Formula	Symmetry	Case	Functional	Remark	Result
trigonal Hf2Sn3S2Se8	No. 156	-	rev-vdW-DF2	-	formation energy per atom -0.8 eV atom⁻¹
orthorhombic Zr2TaVGe2	No. 71	-	HSEsol+SOC	-	density of states within about 0.2 eV of the Fermi energy 0.339 states/eV per atom
trigonal Ba6W3O14	No. 143	-	OFR2	-	density of states within about 0.4 eV of the Fermi energy 0.591 states/eV per atom
triclinic C14H14N4O4	No. 2	at 4 GPa	r2SCAN+D3(BJ)	without LO-TO splitting	ω_max(Γ) 3262 cm⁻¹
orthorhombic CaTi2O4	No. 63	+1% biaxial strain in the (001) plane, other dimensions held	r²SCAN	-	density of states within about 0.4 eV of the Fermi energy 0.437 states/eV per atom; ΔE vs. the undeformed cell 2.739 meV atom⁻¹; mean in-plane normal stress in the tension-positive convention 4.321 GPa
Ti3Pt3Ge2Si	Imm2	-1.6% biaxial strain in the (001) plane	r²SCAN	-	a-axis lattice constant 4.119 angstrom; cell length b 12.37 angstrom; unit-cell edge length c 6.042 angstrom; ρ 9.736 g/cm³; average nearest-neighbor distance 2.530 angstrom; shortest Pt–neighbor distance in the first coordination shell 2.504 angstrom
cubic NbCo2Si	No. 225	-	r²SCAN	-	volume per atom 13 Å³ per atom
Ru2AgCu5	P3m1	-	HSE	doubtful: it includes the strain energy of another functional's geometry	formation energy per atom 0.3 eV atom⁻¹
triclinic C7H7Cl2CuN7	No. 2	-	r2SCAN+D3(BJ)	-	a-axis lattice constant 6.971 angstrom; cell length b 8.128 angstrom; unit-cell edge length c 10.60 angstrom; ρ 1.904 g/cm³; average nearest-neighbor distance 1.274 angstrom; shortest Cl–neighbor distance in the first coordination shell 2.208 angstrom
Mg2NbO3	P-3m1	-	r²SCAN	-	volume per atom 10 Å³ per atom
monoclinic Sn2SeSO10	No. 5	at 1.5 GPa	HSE06+BSE	-	lowest direct exciton binding energy 0.922 eV; refractive index n at 589 nm with electron-hole interaction 1.820
thiourea (CH4N2S) phase VI	-	at 1 GPa	r2SCAN+D3(BJ)-ATM	-	hole effective mass mh* harmonically averaged over directions 1.893 m₀
tetragonal Rb2SnBrI3	No. 107	-	GGA-PBEsol	-	calculated Eg (direct) 0.797 eV
LaIrPd	Imma	+3% biaxial strain in the (001) plane	rMS-RPBEl	-	density of states within about 0.2 eV of the Fermi energy 0.638 states/eV per atom
tetragonal Ca2TaO4	No. 139	-	LDA	-	density of states within about 0.2 eV of the Fermi energy 0.348 states/eV per atom
C2H2N4O12	P21/c	-2.4% biaxial strain in the (010) plane	rVV10	-	calculated band-gap energy 3.7 eV